DFT results

PET-MAD-S 1.6 (machine-learned potential) gives the (100) surface of RuB2 (Pmmn) (7.1 Å film) an E$_{surf}$ of 2.91 J/m2.

PBEsol predicts that the (0 1 0) surface of nickel trialuminide (NiAl$_{3}$) (P2$_{1}$/m, no. 11) (7.2 Å film) has an E$_{surf}$ of 1.35 J/m2.

PET-MAD-S 1.6 (machine-learned potential) predicts that the epsilon-Hf$_{3}$N$_{2}$(11-20) surface (6.4 Å film) has an E$_{surf}$ of 2.57 J/m2.

PBE gives the CoAuGeSi(1 0 0) surface (Pmn2$_{1}$, no. 31) (3.6 Å film) (remark: doubtful: it includes the strain energy of another functional's geometry) an E$_{surf}$ of 0.92 J/m2.

PBEsol predicts that the GaAl$_{2}$Sb$_{3}$(11-20) surface (P3m1, no. 156) (4.4 Å film) has an E$_{surf}$ of 0.52 J/m2.

LDA gives the (010) surface of MgZnO2 (Cm) (8.1 Å film) an E$_{surf}$ of 1.45 J/m2.

PBE+D3(BJ) gives the (11-20) surface of MgSiN2 (R3m) (6.2 Å film) (remark: doubtful: it includes the strain energy of another functional's geometry) an E$_{surf}$ of 1.39 J/m2.

EAM (force field) gives the (10-10) surface of titanium aluminide (TiAl) (P-3m1, no. 164) (5.1 Å film) an E$_{surf}$ of 1.08 J/m2.